{"compound": "Ba2Ca7", "space_group": "P-31m", "system": "(10-11) surface, 10.1 Å film", "method": "DFT-LDA", "vacuum work function [eV]": 2.60}
{"compound": "(100)-oriented Hf2NZr surface", "space_group": "Cmmm", "system": "slab thickness = 4.8 Å", "method": "DFT (r2SCAN)", "vacuum work function [eV]": 3.96}
{"compound": "(110)-oriented CoMnRhTi surface", "space_group": "F-43m", "system": "slab thickness = 8.4 Å", "method": "DFT (PBEsol)", "vacuum work function [eV]": 4.60}
{"compound": "Ti4Co5Ag", "space_group": "P4/mmm", "system": "(110) surface, 4.2 Å film", "method": "r2SCAN+rVV10", "vacuum work function [eV]": 4.17}